Simulation summary

Gd1 Mo2 O8 Rb1 (Pbcn, No. 60) was studied in DFT-HSE06, where its calculated E_gap equals 5.1 eV.